Calculated properties

We ran scalar-relativistic LDA on a single gas-phase pair of neutral O and Si atoms (lowest-energy electronic solution found, vs. two non-interacting atoms) (remark: not checked against measurements) and found that its energy relative to the separated atoms at R = 0.8 Å is 66.72 eV, its energy relative to the separated atoms at R = 0.9 Å is 33.88 eV, its energy relative to the separated atoms at R = 1 Å is 13.78 eV, its energy relative to the separated atoms at R = 1.1 Å is 2.111 eV, its energy relative to the separated atoms at R = 1.2 Å is -4.380 eV and its energy relative to the separated atoms at R = 1.3 Å is -7.757 eV.